TiSi3C4 [P3m1] | DFT-PBEsol | ΔE_f -0.20 eV per atom